DFT results

Formula & Symmetry & System & Method & Result \\
\hline
AlCdCl4 & P-1, #2 & - & r2SCAN+rVV10 & minimum optical phonon frequency at q = 0 24 cm^-1; wavenumber of the highest vibrational mode at the Brillouin zone center with TO–LO splitting 536 cm^-1 \\
SrB2F8 & I4/m, #87 & - & HSE06, on the structure from r2SCAN+rVV10 & ion-clamped dielectric constant from the HSE06 hybrid functional 1.68 \\
rocksaline WMgN2 & - & temperature: 300 & Boltzmann equation in r2SCAN & direction-averaged lattice contribution to the thermal conductivity at 300 K from Boltzmann transport theory at the r2SCAN level 78.07 W m⁻¹ K⁻¹; off-diagonal share of the lattice thermal conductivity at 300 K from r2SCAN Boltzmann transport 0.0 % \\
In2Ta4O11 & R-3c & - & HSE & volume per atom 12.6 Å^3/atom \\